Computed values

| formula | space group | method | lowest ω_opt(Γ) (< 0 if imaginary) [cm⁻¹] |
|---|---|---|---|
| Al1 Co2 Pt1 | I4/mmm | EAM (force field) | 138.5 |
| Fe2CoCu | Pmmm | PET-OMat-S (machine-learned potential) | 121.3 |
| Cd1 Hf4 Pt1 | C2/m | PET-OMat-S (machine-learned potential) | 23.41 |
| Ge1 Ni1 Pt1 Si1 | Pmc21 | DFT (PBEsol) | 91.39 |
| InGaSeTe | R3m | PBE+D3(BJ) | 42.36 |
| Al2 Co1 Ru1 | P4/mmm | PET-OMat-S (machine-learned potential) | 174.8 |
| KLaTi2O6 | I-42m | DFT (PBE) | -120.4 |
| ordered InSe0.5S0.5 | P63mc | rVV10 | 17.88 |
| CoPdNi | P3m1 | EAM (force field) | 87.48 |
| molybdenum tetraboride | Immm | DFT (PBEsol) | 332.9 |
| Hg1 Mn2 S3 | Imm2 | PET-OMat-S (machine-learned potential) | 36.52 |
| Ag1 I4 In1 | P2/m | PBE+D3(BJ) | 36.20 |
| Fe3 Mn1 | Cmmm | DFT (PBEsol) | 106.5 |
| ordered Sc0.6Al0.4N | C2/m | SevenNet-0+D3(BJ) (machine-learned potential) | 82.89 |
| LiPbOI | C2/m | MACE-MPA-0 (machine-learned potential) | 35.15 |
| CaZrO3 | P3m1 | rigid-ion Morse (force field) | 174.7 |
| Co2 Fe1 P2 W1 | Pmn21 | MACE-MPA-0 (machine-learned potential) | 89.67 |
| C1 Fe2 Si1 Th1 | Cmcm | DFT (PBEsol) | 103.9 |
| C5 Ta3 V2 | Immm | PET-MAD-S 1.6 (machine-learned potential) | 79.88 |
| Cr1 Hf1 N3 Nb1 | P3m1 | MACE-MPA-0 (machine-learned potential) | 94.24 |
| ordered PbS0.5Se0.5 | P3m1 | PET-MAD-S 1.6 (machine-learned potential) | 28.40 |
| Au1 Pd1 Sn8 | C222 | PET-MAD-S 1.6 (machine-learned potential) | 42.44 |
| Cr2 N5 Ti3 | C2/m | PET-OMat-S (machine-learned potential) | 108.4 |
| C1 N4 Nb5 | I4/m | PET-OMat-S (machine-learned potential) | 107.6 |
| GaAl4P3As2 | Imm2 | PET-MAD-S 1.6 (machine-learned potential) | 83.24 |
| ZrTiSi2 | P21/m | DFT (PBEsol) | 160.5 |
| C1 N2 Ti3 | P-3m1 | MACE-MPA-0 (machine-learned potential) | 151.8 |
| Pd1 Pt1 Si2 | Pmn21 | PET-MAD-S 1.6 (machine-learned potential) | 60.42 |
| C3 Nb1 Ta1 V1 | Imm2 | PET-OMat-S (machine-learned potential) | 130.1 |
| Ir2 Pd3 | Immm | PET-OMat-S (machine-learned potential) | 87.22 |
| ordered Hf0.5Zr0.5N | I41/amd | PET-OMAD-S (machine-learned potential) | 134.5 |
| Co1 Cu1 | C2/m | PET-OMat-S (machine-learned potential) | 122.8 |